First-principles data

amorphous SiO2 with 4.1×10¹⁴ OH/cm², reaction O-H* + Hf(OiPr)4 → O-Hf(OiPr)3* + iPrOH (Hf(OiPr)4 = tetraisopropoxohafnium), 1.45 nm² cell, gas at 10 Pa | transition-state theory on optB88-vdW//r2SCAN+rVV10 (remark: r2SCAN+rVV10 missed its lab check on sticking probabilities; a lower path may exist; one patch of a glass that a learned potential made; the slab has a lower form) | log10 of net reaction events per site per second at 150 °C, disregarding competing reactions: 4.1 | log10 of net reaction events per site per second at 250 °C, disregarding competing reactions: 4.1 | log10 of net reaction events per site per second at 350 °C, disregarding competing reactions: 4.0 | log10 of net reaction events per site per second at 450 °C, disregarding competing reactions: 4.0